Computed values

| formula | space group | system | theory | volume per atom [Å³/atom] |
|---|---|---|---|---|
| MgCN2 | R-3m | +0.75% biaxial strain in the (0001) plane | PBEsol | 11.0 |